With AM05, we obtain for a neutral tin vacancy defect (site 3 of 3) in Ni2InSn (space group No. 25) (24-atom supercell, referenced to the pure elements) (remark: doubtful: it includes the strain energy of another functional's geometry) a formation enthalpy of 2.10 eV.
Calculations on neutral scandium on the lanthanum site (site 2 of 2) in La3Y12Sc (space group No. 123) (32-atom supercell, referenced to the pure elements) with PBEsol yield a formation enthalpy of 0.04 eV.
Calculations on a neutral Se vacancy (site 4 of 7) in Sn2Ge6Se7Te (space group Pm) (32-atom cell, from the pure elements) with r²SCAN+rVV10 yield a formation enthalpy of 2.66 eV.
With PBEsol, we obtain for a neutral Y vacancy in Y2IrNi (space group Fm-3m) (32-atom cell, from the pure elements) a formation enthalpy of 3.31 eV.
With MACE-MPA-0 (machine-learned potential), we obtain for neutral aluminum on the niobium site in D022 NbAl3 (space group No. 139) (supercell size: 36 atoms, chemical potential limit: Nb-rich) a formation enthalpy of 3.30 eV.
Calculations on a neutral N vacancy in Zr6CN (space group P-31c) (32-atom cell, from the pure elements) with r2SCAN yield a formation enthalpy of 4.24 eV.
With HSE06, we obtain for a neutral B interstitial in Ba3Ti2InO9 (space group P-3m1) (30-atom cell, from the pure elements) (remark: doubtful: it includes the strain energy of another functional's geometry) a formation enthalpy of -4.64 eV.
With r2SCAN, we obtain for neutral hydrogen in an interstitial position in cubic CsFeF3 (35-atom supercell, referenced to the pure elements) (remark: doubtful: the cells may differ in a second way, such as a distortion that only some of them made, so their differences needn't come from the stated change) a formation enthalpy of 1.61 eV.
With r2SCAN, we obtain for neutral mercury on the cadmium site (next to 1 Se and 3 Te) in ordered Cd0.5Hg0.5Se0.75Te0.25 (space group No. 156) (32-atom supercell, referenced to the pure elements) a formation enthalpy of 0.82 eV.
Calculations on a neutral hafnium vacancy defect (site 3 of 3) in ordered Hf0.375Zr0.5Ti0.125N (space group No. 8) (48-atom supercell, referenced to the pure elements) with r2SCAN yield a formation enthalpy of 1.99 eV.
With PBEsol, we obtain for a neutral N interstitial in TaNbN2 (space group P-3m1) (36-atom cell, from the pure elements) a formation enthalpy of 3.08 eV.
With PBEsol, we obtain for a neutral tungsten vacancy defect in TiWMo2Si8 (space group No. 123) (48-atom supercell, referenced to the pure elements) a formation enthalpy of 3.93 eV.
With SG4, we obtain for a neutral zirconium vacancy defect (site 1 of 3) in Zr6TiC7 (space group No. 166) (42-atom supercell, referenced to the pure elements) (remark: doubtful: it includes the strain energy of another functional's geometry) a formation enthalpy of 9.77 eV.
With LDA, we obtain for neutral hydrogen in an interstitial position in TiGa (space group No. 2) (supercell size: 32 atoms, chemical potential limit: Ti-rich) (remark: doubtful: it includes the strain energy of another functional's geometry) a formation enthalpy of -0.87 eV.
With r²SCAN+D3(BJ)-ATM, we obtain for a neutral hydrogen vacancy defect (site 4 of 4) in AgCN4H4 (space group No. 2) (40-atom supercell, referenced to the pure elements) a formation enthalpy of 1.89 eV.
With PBEsol, we obtain for a neutral indium vacancy defect in K2NaInSb2 (space group No. 64) (24-atom supercell, referenced to the pure elements) a formation enthalpy of 2.76 eV.
Calculations on neutral gallium on the palladium site in HfRuPdGa (space group No. 119) (32-atom supercell, referenced to the pure elements) with PBEsol yield a formation enthalpy of 1.73 eV.
With r2SCAN, we obtain for a neutral O vacancy (4-fold site) in Pm2O3 (space group P-3m1) (30-atom cell, O-rich) a formation enthalpy of 6.87 eV.
With r2SCAN, we obtain for a neutral nitrogen vacancy defect (next to 1 Y and 5 Zr) in YZr3N4 (space group No. 65) (32-atom supercell, referenced to the pure elements) a formation enthalpy of 3.76 eV.
With PBEsol, we obtain for a neutral O vacancy (next to 1 Al and 2 V) in AlVO4 (space group P2/c) (24-atom cell, from the pure elements) a formation enthalpy of 3.98 eV.
Calculations on a neutral vanadium vacancy defect in VIrO5 (space group No. 15) (28-atom supercell, referenced to the pure elements) with r²SCAN+D3(BJ) yield a formation enthalpy of 11.01 eV.
With r²SCAN+SOC, we obtain for a neutral Pd vacancy (site 5 of 5) in WPd12Sn3 (space group P4/mmm) (32-atom cell, from the pure elements) (remark: doubtful: it includes the strain energy of another functional's geometry) a formation enthalpy of 1.11 eV.
Calculations on neutral phosphorus on the mercury site in AgHgPS4 (space group No. 7) (28-atom supercell, referenced to the pure elements) with r2SCAN (remark: doubtful: it includes the strain energy of another functional's geometry) yield a formation enthalpy of 2.17 eV.
Calculations on a neutral Ti-on-Sn antisite in Ti4AlSnC2 (space group P-6m2) (32-atom cell, from the pure elements) with PBEsol yield a formation enthalpy of 1.38 eV.